Computed values

BEEF-vdW gives Zr4S2Se5Te (P3m1) an E_form of -1.35 eV/atom.

hybrid DFT (HSE06) gives Sn3C6Si (R3m) an E_form of 1.06 eV/atom.

DFT (PBEsol) gives Li2CdZnSb2 (R3m) an E_form of -0.34 eV/atom.

rMS-RPBEl predicts that ZrTaFeAl3 (R3m) has an E_form of -0.38 eV/atom.

DFT (PBEsol) predicts that CaLaPt4 (Immm) has an E_form of -0.81 eV/atom.

DFT (LDA) gives SrZnCl4 (I4_1/a) (remark: doubtful: it includes the strain energy of another functional's geometry) an E_form of -2.01 eV/atom.

hybrid DFT (HSE06) gives FePt4Ni4 (I4/mmm) (remark: doubtful) an E_form of -0.37 eV/atom.

PET-OMAD-S (machine-learned potential) gives Al7In (Fm-3m) an E_form of 0.08 eV/atom.

hybrid DFT (HSE06) predicts that Pd2AuGaSn (P3m1) (remark: doubtful: it includes the strain energy of another functional's geometry) has an E_form of -0.45 eV/atom.

hybrid DFT (HSE06) predicts that Li2CaOTe (P4/mmm) has an E_form of -1.81 eV/atom.

MACE-MPA-0 (machine-learned potential) predicts that Ta2TiNi (P4mm) has an E_form of -0.08 eV/atom.

DFT (PBEsol) predicts that Fe2InB2 (Cmmm) has an E_form of -0.19 eV/atom.

RPA@r2SCAN gives TaNbW6 (P4/mmm) an E_form of -0.07 eV/atom.

vdW-DF predicts that NaSnAs (P3m1) has an E_form of -0.37 eV/atom.

rVV10 gives PbSnSe2 (P4/mmm) an E_form of -0.52 eV/atom.

DFT (PBEsol) gives MgZrCo4 (F-43m) an E_form of -0.24 eV/atom.

DFT (r2SCAN) predicts that VGeP (I4mm) has an E_form of -0.30 eV/atom.

DFT (r2SCAN) predicts that RhCu2In (I-4m2) has an E_form of -0.15 eV/atom.

DFT (LDA) predicts that HfNb3S6 (R-3) has an E_form of -1.26 eV/atom.

DFT (r2SCAN) predicts that Na4IrO4 (C2/m) has an E_form of -1.39 eV/atom.

hybrid DFT (HSE06) predicts that CaNiPN (P4/nmm) has an E_form of -0.97 eV/atom.

hybrid DFT (HSE06) predicts that BiScF6 (R-3) has an E_form of -3.32 eV/atom.

PET-OMat-S (machine-learned potential) predicts that TiGa2Al (I4/mmm) has an E_form of -0.35 eV/atom.

hybrid DFT (HSE06) predicts that LiGaO2 (I-42d) has an E_form of -2.13 eV/atom.

hybrid DFT (HSE06) predicts that ZnVN2 (R-3m) has an E_form of -0.35 eV/atom.

RPA@r2SCAN predicts that NiIr2 (P-3m1) (remark: doubtful: it includes the strain energy of another functional's geometry) has an E_form of 0.05 eV/atom.

optB86b-vdW predicts that Cs2SrZn2S4 (C2/m) (remark: doubtful: it includes the strain energy of another functional's geometry) has an E_form of -1.41 eV/atom.

DFT (LDA) predicts that L10 MnNi (P4/mmm) has an E_form of 0.19 eV/atom.

SOGGA gives HfTi3CN (Amm2) an E_form of -1.07 eV/atom.

SevenNet-l3i5 (machine-learned potential) predicts that Na2RuBr6 (Fm-3m) has an E_form of -0.86 eV/atom.

DFT (r2SCAN) predicts that full-Heusler Sr2AuBi has an E_form of -0.99 eV/atom.

DFT (LDA) predicts that ScSbSe (P4/nmm) has an E_form of -1.19 eV/atom.